First-principles data

Task: estimate the r²SCAN result for LiCo2H2 (P-3m1, no. 164).
Answer: crystallographic density Dx 5.47 g/cm^3, atomization energy per atom 3.25 eV atom⁻¹ and total DOS at the Fermi energy 0.326 per eV per atom